Li6TaNbTe8 [P-4m2], (100) surface; DFT-r2SCAN; surface energy σ: 0.23 J m⁻²
Mn8Ir [I4/mmm], (210) surface; DFT-r2SCAN; surface energy σ: 2.00 J m⁻²
Li$_3$FeF$_6$ (14$\bar{5}$0) [R$\bar{3}$]; DFT-r2SCAN; surface energy σ: 0.45 J m⁻²
Ba$_4$TiNb$_9$O$_{18}$ (100) [P4/mmm]; DFT-r2SCAN; surface energy σ: 1.31 J m⁻²
cubic GeTe (311); DFT-r2SCAN (remark: perhaps lowered by a distortion); surface energy σ: 0.24 J m⁻²
Co$_9$Ge$_4$H$_2$ (010) [Fmm2]; DFT-r2SCAN; surface energy σ: 1.03 J m⁻²
NdCd6 [I4/mmm], (100) surface; DFT-r2SCAN; surface energy σ: 0.72 J m⁻²
Ga$_3$BO$_6$ (110) [Pnma]; DFT-r2SCAN; surface energy σ: 1.43 J m⁻²
Ag$_2$HgSiS$_4$ (001) [I$\bar{4}$2m]; DFT-r2SCAN; surface energy σ: 0.31 J m⁻²
Li$_2$FeScSi$_4$O$_{12}$ (110) [C2]; r2SCAN+U; surface energy σ: 0.89 J m⁻²
Mn$_5$As$_4$ (010) [Cmc2$_1$]; DFT-r2SCAN; surface energy σ: 0.81 J m⁻²
Lu$_2$TiO$_5$ (110) [Cmcm]; DFT-r2SCAN; surface energy σ: 0.80 J m⁻²
BaHg (211) [Pm$\bar{3}$m]; DFT-r2SCAN; surface energy σ: 0.50 J m⁻²
ordered Ge$_{0.1875}$Si$_{0.8125}$ (01$\bar{1}$) [P1]; DFT-r2SCAN; surface energy σ: 1.40 J m⁻²
BiCuPdS$_3$ (001) [P2$_1$2$_1$2$_1$]; DFT-r2SCAN; surface energy σ: 0.32 J m⁻²
TbZrB$_4$ (11$\bar{2}$4) [P6/mmm]; DFT-r2SCAN; surface energy σ: 2.58 J m⁻²
inverse spinel MgIn$_2$O$_4$ (001) [Imma]; r2SCAN+rVV10 (remark: may be polar); surface energy σ: 1.70 J m⁻²
LaI$_2$Br (021) [Cmc2$_1$]; r2SCAN+rVV10; surface energy σ: 0.20 J m⁻²
Y$_3$ZrPd$_{12}$ (001) [P4/mmm]; DFT-r2SCAN; surface energy σ: 1.61 J m⁻²
CuAl$_5$S$_8$ (100) [P$\bar{4}$2m]; DFT-r2SCAN; surface energy σ: 0.43 J m⁻²
Nb$_3$Pd (210) [Pm$\bar{3}$n]; DFT-r2SCAN; surface energy σ: 2.49 J m⁻²
Pt$_7$Cu$_5$ (131) [C2/m]; r2SCAN+rVV10; surface energy σ: 2.07 J m⁻²
Zr2AsTe [R3m], (01-12) surface; DFT-r2SCAN; surface energy σ: 0.82 J m⁻²
ordered GaSb$_{0.75}$As$_{0.25}$ (110) [I$\bar{4}$2m]; r2SCAN+rVV10; surface energy σ: 0.71 J m⁻²